Simulation summary

Q: What does HSE12s give for a (001) thin film of NbV₂Ga₂ (film thickness ca. 10 Å, Miller indices {110} in the underlying tetragonal lattice, W substitution at the outermost V positions) (remark: doubtful: the cells may be in different spin or electronic states, so their differences needn't come from the stated change)?
A: The average DOS within approximately ±0.2 eV of the Fermi level is 0.725 states/eV per atom.

Task: estimate the HSE06 result for the (001) face of BaMg₂Au [#63] (slab thickness = 8.4 Å).
Answer: average DOS within approximately ±0.2 eV of the Fermi level 0.483 states/eV per atom